{"compound": "rhombohedral Sn3Te2Br2", "space_group": "R-3m, #166", "method": "r²SCAN+rVV10", "V/N [Å³ per atom]": 33}
{"compound": "tetragonal TlScOF2", "space_group": "P4/mmm, #123", "method": "DFT (PBEsol)", "V/N [Å³ per atom]": 14}
{"compound": "Cs3CdCl5", "space_group": "I4/mcm", "method": "G0W0@r²SCAN (with r²SCAN's spin-orbit coupling added)", "calculated direct bandgap Eg,dir (G0W0 with SOC) [eV]": 6.67, "calculated G0W0+SOC direct–fundamental gap difference [eV]": 0.00}
{"compound": "Sr2CrOsO6", "space_group": "R-3", "method": "DFT (r2SCAN)", "formation energy per atom [eV per atom]": -2.4}
{"compound": "NaLiF2", "space_group": "R3m", "method": "r²SCAN+rVV10", "formation energy per atom [eV per atom]": -3.0}
{"compound": "cubic Ti3AuN", "space_group": "Pm-3m, #221", "method": "r²SCAN+rVV10", "density [g/cc]": 8.51, "energy relative to competing phases [meV per atom]": -72, "E_coh [eV per atom]": 5.84, "D(EF) [per eV per atom]": 0.84}
{"compound": "Mg3ZnO4", "space_group": "I4/mmm", "method": "a calculation of effective masses (r²SCAN on HSE06's structure, without spin-orbit coupling)", "⟨mh*⟩ (r²SCAN) [m₀]": 0.86, "DOS effective mass of electrons mde [m₀]": 0.34, "smallest principal value of the conduction-band effective mass tensor [m₀]": 0.33, "m*e along the heaviest axis [m₀]": 0.36, "energy separation to the next conduction band at the CBM [eV]": 4.75, "valence-band DOS effective mass [m₀]": 3.21}
{"compound": "monoclinic KNaNiP", "space_group": "P21/m, #11", "method": "r²SCAN+rVV10", "remark": "the magnetic order is undecided", "net spin moment [μ_B/atom]": 0.0}
{"compound": "cubic MgMn3N", "space_group": "Pm-3m, #221", "method": "DFT (r2SCAN)", "density [g/cc]": 5.20, "E_coh [eV per atom]": 3.52, "D(EF) [per eV per atom]": 0.575}
{"compound": "hexagonal InAlO3", "space_group": "P63/mmc, #194", "method": "DFT (r2SCAN)", "V/N [Å³ per atom]": 11}
{"compound": "rhombohedral YAuO2", "space_group": "R-3m, #166", "method": "DD-r²SCANH with spin-orbit coupling", "calculated band gap [eV]": 3.9}
{"compound": "orthorhombic Zr3B4", "space_group": "Immm, #71", "method": "DFT (PBEsol)", "mean linear thermal expansion coefficient at 300 K (full QHA, PBEsol) [ppm/°C]": 5.8, "degree of compensation of positive thermal expansion by NTE modes at T = 300 K, calculated with PBEsol [%]": 0.0}
{"compound": "monoclinic ZnBe3I4Br4", "space_group": "C2, #5", "method": "r²SCAN+rVV10", "mh* along the heaviest direction [m₀]": 9.95, "VB1–VB2 splitting at the VBM [eV]": 0.10, "minimum energy separation to the next conduction band for states near the CBM [eV]": 1.01, "minimum splitting between the top two valence bands near the VBM [eV]": 0.00, "splitting between the spin-up and spin-down conduction band minima [eV]": 0.00, "depth of the highest opposite-spin valence state below the valence band maximum [eV]": 0.00}
{"compound": "orthorhombic RbNaSiO3", "space_group": "Pna21, #33", "method": "hybrid DFT (HSE06)", "calculated lowest direct bandgap [eV]": 5.96}
{"compound": "NbHSe2", "space_group": "R3m", "method": "r²SCAN+rVV10, averaged at 300 K", "average hole effective mass [m₀]": 1.05}
{"compound": "Li2TlIn", "space_group": "Fm-3m", "method": "isotropic Eliashberg theory in PBEsol", "isotropic Eliashberg Tc [K]": 2.0}